Q: What does transition-state theory on rev-vdW-DF2//r2SCAN+rVV10 give for the reaction N-H* + Ru(EtCp)2 → N-Ru(EtCp)* + EtCpH (Ru(EtCp)2 = bis(ethylcyclopentadienyl)ruthenium) at a full inhibitor layer of pivalic acid (bound by tBuCOOH + NH2* → C5H9O2* + NH3; 3.4 per nm²), less one molecule per cell, on amorphous Si3N4 with 4.3×10¹⁴ cm⁻² NH2 and 4.3×10¹⁴ cm⁻² NH (1.16 nm² slab cell, gas phase at 10 Pa) (remark: not checked against measurements; a higher saddle may lie on the way; its edge-sharing tetrahedra may be unusually reactive; one patch of a glass that a learned potential made; the slab has a lower form; with estimated vibrations)?
A: The Arrhenius activation energy for reaction from the adsorbed state (250 °C) is 4.06 eV, the log k (base 10, k in s⁻¹) for the surface reaction from the adsorbed state at 250 °C is -26.1, the log10(k_rev/s⁻¹) at 250 °C is 8.9 and the log10 γ (γ = reaction probability per collision) at 250 °C is -38.4.

Task: estimate the transition-state theory on rev-vdW-DF2//r2SCAN+rVV10 result for the reaction Ru(tmm)(CO)3 → Ru(tmm)(CO)2* + CO (Ru(tmm)(CO)3 = tricarbonyl(trimethylenemethane)ruthenium) at a full inhibitor layer of (dimethylamino)trimethylsilane (bound by SiMe3(NMe2) + H* → SiC3H9* + C2H7N; 2.5 per nm²) on a-HfO2 (6.7 OH/nm²) (1.19 nm² slab cell, gas phase at 10 Pa) (remark: not checked against measurements; a higher saddle may lie on the way; an unconfirmed saddle; one patch of a glass that a learned potential made; with estimated vibrations).
Answer: Arrhenius activation energy for reaction from the adsorbed state (250 °C) 3.01 eV, log k (base 10, k in s⁻¹) for the surface reaction from the adsorbed state at 250 °C -15.8, log10(k_rev/s⁻¹) at 250 °C 8.4 and log10 γ (γ = reaction probability per collision) at 250 °C -29.0

Task: estimate the transition-state theory on optB88-vdW//r2SCAN+rVV10 result for the reaction Ru(acac)2(CO)2 → Ru(acac)2(CO)* + CO* (Ru(acac)2(CO)2 = bis(acetylacetonato)dicarbonylruthenium) at a full inhibitor layer of (dimethylamino)trimethylsilane (bound by SiMe3(NMe2) → SiC5H14N* + ½ H2; 1.9 per nm²) on clean (0001) surface of ruthenium (1.57 nm² slab cell, gas phase at 10 Pa) (remark: not checked against measurements; a lower path may exist; from a constrained structure, not a true saddle; the inhibitors move aside, over an unknown barrier; the top may be a constrained point on the way into the layer; with estimated vibrations).
Answer: Arrhenius activation energy for reaction from the adsorbed state (250 °C) 0.94 eV, log k (base 10, k in s⁻¹) for the surface reaction from the adsorbed state at 250 °C 4.7, log10(k_rev/s⁻¹) at 250 °C 1.7 and log10 of the forward rate per site in s⁻¹ at 250 °C, ignoring the reverse reaction -0.3

Q: What does transition-state theory on optB88-vdW//r2SCAN+rVV10 give for the reaction O-H* + MoO2Br2 → O-MoO2Br* + HBr at a full inhibitor layer of bis(dimethylamino)dimethylsilane (bound by SiMe2(NMe2)2 + H* → SiC4H12N* + C2H7N; 2.1 per nm²), less one molecule per cell, on a-SiO2 (4.1 OH/nm²) (1.45 nm² slab cell, gas phase at 10 Pa) (remark: not checked against measurements; a higher saddle may lie on the way; an unconfirmed saddle; one patch of a glass that a learned potential made; the reference layer relaxed to a lower form; the slab has a lower form; with estimated vibrations)?
A: The Arrhenius activation energy for reaction from the adsorbed state (400 °C) is 0.70 eV, the log k (base 10, k in s⁻¹) for the surface reaction from the adsorbed state at 400 °C is 7.7, the log10(k_rev/s⁻¹) at 400 °C is 10.1 and the log10 γ (γ = reaction probability per collision) at 400 °C is -4.5.

Q: What does transition-state theory on r2SCAN+rVV10 give for the reaction Mo(CO)6 → Mo(CO)5* + CO at a full inhibitor layer of 1,3-dimethylimidazol-2-ylidene (bound by IMe → IMe*; 0.9 per nm²) on amorphous Al2O3 with 7.2 OH per nm² (1.11 nm² cell, gas at 10 Pa) (remark: not checked against measurements; one patch of a glass that a learned potential made; the slab has a lower form; with estimated vibrations)?
A: The Arrhenius activation energy for reaction from the adsorbed state (250 °C) is 1.09 eV, the log10 of the forward prefactor in s⁻¹ at 250 °C, with the adsorbed state as the initial state is 12.6, the log k (base 10, k in s⁻¹) for the surface reaction from the adsorbed state at 250 °C is 2.1, the log10(k_rev/s⁻¹) at 250 °C is 6.5 and the log10 γ (γ = reaction probability per collision) at 250 °C is -7.1.

Q: What does transition-state theory on optB88-vdW//r2SCAN+rVV10 give for the reaction hexyne → C6H9* + H* (by C-H scission; hexyne = 3-hexyne) on clean (110) surface of tungsten (1.13 nm² slab cell, gas phase at 10 Pa) (remark: r2SCAN+rVV10 missed its lab check on sticking probabilities)?
A: The Arrhenius activation energy for reaction from the adsorbed state (250 °C) is 0.44 eV, the log k (base 10, k in s⁻¹) for the surface reaction from the adsorbed state at 250 °C is 9.2, the log10(k_rev/s⁻¹) at 250 °C is 7.5 and the log10 γ (γ = reaction probability per collision) at 250 °C is 0.0.

Task: estimate the transition-state theory on r2SCAN+rVV10 result for the reaction SiMe2(NMe2)2 → C6H17N2Si* + H* (by C-H scission; SiMe2(NMe2)2 = bis(dimethylamino)dimethylsilane) on clean (110) surface of molybdenum (1.12 nm² slab cell, gas phase at 10 Pa) (remark: this method missed its lab check on sticking probabilities; crowded by its periodic images; with estimated vibrations).
Answer: Arrhenius activation energy for reaction from the adsorbed state (250 °C) 0.27 eV, log10 of the forward prefactor in s⁻¹ at 250 °C, with the adsorbed state as the initial state 13.2 and log k (base 10, k in s⁻¹) for the surface reaction from the adsorbed state at 250 °C 10.6

Q: What does transition-state theory on rev-vdW-DF2//r2SCAN+rVV10 give for the reaction Mo(NtBu)2(NMe2)2 → Mo(NtBu)2(NMe2)* + NMe2* (Mo(NtBu)2(NMe2)2 = bis(tert-butylimido)bis(dimethylamido)molybdenum) at a full inhibitor layer of ethanol (bound by EtOH → C2H5O* + ½ H2; 6.7 per nm²) on bare TiN(100) (1.78 nm² cell, gas at 10 Pa) (remark: not checked against measurements; from a constrained structure, not a true saddle; with estimated vibrations)?
A: The Arrhenius activation energy for reaction from the adsorbed state (250 °C) is 4.18 eV, the log k (base 10, k in s⁻¹) for the surface reaction from the adsorbed state at 250 °C is -31.7 and the log10 γ (γ = reaction probability per collision) at 250 °C is -47.1.

Q: What does transition-state theory on r2SCAN+rVV10 give for the reaction [C5H7O2]* + Zr(NMe2)4 → NMe2* + [C5H7O2]Zr(NMe2)3* (Zr(NMe2)4 = tetrakis(dimethylamido)zirconium) at a full inhibitor layer of acetylacetone (enol) (bound by Hacac → C5H7O2* + ½ H2; 2.7 per nm²) on clean (111) surface of copper (1.48 nm² slab cell, gas phase at 10 Pa) (remark: not checked against measurements; from a constrained structure, not a true saddle; with estimated vibrations)?
A: The Arrhenius activation energy for reaction from the adsorbed state (250 °C) is 0.30 eV, the log10 of the forward prefactor in s⁻¹ at 250 °C, with the adsorbed state as the initial state is 9.2, the log k (base 10, k in s⁻¹) for the surface reaction from the adsorbed state at 250 °C is 6.3 and the log10 of the forward rate per site in s⁻¹ at 250 °C, ignoring the reverse reaction is -2.8.